MS-B86bl predicts that Fe₄YSi₂ (No. 136) has a magnetic moment of 0.6 μB per atom. DFT (PBEsol) predicts that a neutral Ca vacancy (9-fold site) in Ca5Cu2In (Fmmm) (32-atom cell) has a density of states within about 0.4 eV of the Fermi level of 0.675 states/eV per atom. DFT (PBEsol) gives the (11-20) surface of Hg3Zn2Te5 (R3m) (9.0 Å film) a calculated smallest direct gap of 0.982 eV. HSE06 hybrid DFT predicts that the (001) surface plane of Sn₆Fe₄Y (No. 121) (4.7 Å thick layer) has a calculated band gap of 0.0 eV.